Computed values

W(110) (clean surface), surface W atom (bonded to 10 W, and to C and O of the adsorbate; level with the adsorbate-free surface's top heavy atom; one of 2 alike) beside the adsorbed product of the step Co(C5H5)(CO)* → Co(C5H5)* + CO* (earlier: CoCp(CO)2 dissociates at its bond to CO), adsorbate coverage of 0.88 per nm² by r²SCAN on r²SCAN+rVV10 geometries (remark: the product may have lower forms) → ground-state QTAIM charge of W 0.25 e, QTAIM charge of W in the presence of the core hole, including the hole's charge -0.32 e, highest minus lowest initial-state W 4f7/2 core-level shift (CLS) among like atoms 0.08 eV